DFT results

Calculations on ZnFe2S3 (Cmc21) with r2SCAN with the gap of HSE06, with independent particles yield a film extinction coefficient at 193 nm of 0.95 and an index of refraction of the film at 193 nm of 2.16.

Calculations on Gd1 K1 Na1 S4 Sc1 (P2/m, No. 10) with r2SCAN with the gap of HSE06, with independent particles yield a film extinction coefficient at 193 nm of 1.17 and an index of refraction of the film at 193 nm of 2.22.

With r2SCAN+rVV10 with the gap of HSE06, with independent particles, we obtain for Bi5 Ge3 O30 Pd2 Sb5 (C2, No. 5) a film extinction coefficient at 193 nm of 1.17 and an index of refraction of the film at 193 nm of 2.19.

Calculations on Ca1 Ge1 N3 Na1 Sr1 (C2/m, No. 12) with r2SCAN with the gap of HSE06, with independent particles yield a film extinction coefficient at 193 nm of 1.22 and an index of refraction of the film at 193 nm of 2.14.